## ordered GeS0.25Se0.5Te0.25 [Pm], uniaxial strain ∥ [100]: +3.6%
PBE0@PBE results
calculated VBM–CBM gap: 1.8 eV

## CaCd2Sb2 [P-3m1], keeping the CaMn2Sb2 lattice
DFT-PBE results
calculated VBM–CBM gap: 0.3 eV

## CdO6Zn5 [P3m1], (0001) biaxial strain, ε = -0.5%
PBE+D3 results
calculated VBM–CBM gap: 0.3 eV

## ordered Sn0.3125Ge0.6875 [Pmm2], (010) biaxial strain, ε = +0.75%
DFT (LDA) results
calculated VBM–CBM gap: 0.0 eV